Computed values

Task: estimate the mTASK result for neutral V_C (site 3 of 3) in rhombohedral Ti3Nb2Al2C3 (R3m, rhombohedral) (40-atom host supercell).
Answer: density of states within about 0.4 eV of the Fermi energy 0.365 states/eV per atom

Task: estimate the DFT-HSE06 result for monoclinic InAl2B2As5 (Cm, monoclinic).
Answer: theoretical widest gap in the density of states around EF 0.214 eV and theoretical energy separation between the highest filled and lowest empty states 0.214 eV

Q: What does v2-sregTM give for LaOsGe3 (I4mm)?
A: The density of states within about 0.4 eV of the Fermi energy is 0.369 states/eV per atom.

Q: What does DFT-PBEsol give for N substituting for O (6-fold site) in La2CuO4 (Cmce) (1 in 16)?
A: The energy of substitution is 3.9 eV.

Q: What does optB88-vdW give for Nb2B3 (Cmcm)?
A: The density of states within about 0.4 eV of the Fermi energy is 0.291 states/eV per atom.

Task: estimate the DFT-PBEsol result for Sn_In in tetragonal Sr2Pt4Zn3In (P-4m2, tetragonal) (on 1 of 4 sublattice sites).
Answer: energy of substitution -0.2 eV

Q: What does WC give for Ga_Zn in triclinic BaZnP2O7 (barium zinc pyrophosphate) (P-1, triclinic) (on 1 of 4 sublattice sites)?
A: The theoretical widest gap in the density of states around EF is 2.763 eV and the theoretical energy separation between the highest filled and lowest empty states is 0.588 eV.

Task: estimate the DFT-r2SCAN result for monoclinic Sn4Ge4TeSSe6 (Pm, monoclinic) (remark: doubtful: the gap is so narrow that the bands may be inverted).
Answer: hole conductivity effective mass (directional harmonic mean) 0.187 m₀

Task: estimate the mBEEF result for a nanosheet of monoclinic PbGe2Br6 (C2/m, monoclinic) (3L).
Answer: E_vac − E_CBM 4.2 eV

Task: estimate the DFT-HSE06 result for monoclinic Mg2CdSc6In3 (C2/m, monoclinic).
Answer: cell volume per atom 22 Å^3/atom

Task: estimate the HSEsol result for tetragonal Hf3Ru2Ir(101) (P4/mmm, tetragonal) (9.2 Å thick).
Answer: work function Φ 3.5 eV

Task: estimate the DFT-HSE06 result for Sb_Te (site 3 of 4) in orthorhombic CdHg2Te3 (Pmm2, orthorhombic) (8.33% Sb-doped).
Answer: theoretical energy separation between the highest filled and lowest empty states 0.000 eV